First-principles data

Ni2Al2Ge [P-3m1]
functional: HSE06 hybrid DFT
C33: 285.8 GPa
C44: 100.5 GPa
Poisson's ratio (Voigt–Reuss–Hill average): 0.254
longitudinal wave velocity of the polycrystalline aggregate: 6.671 km s⁻¹
v_t (polycrystal): 3.834 km s⁻¹
Debye temperature from elastic constants: 532.5 K

Li2H6PtO6 [P-3, #147], (0001) plane strained biaxially by -1.5%
functional: HSE06+D3
remark: without LO-TO splitting
maximum zone-center phonon frequency (no LO-TO splitting): 3681 1/cm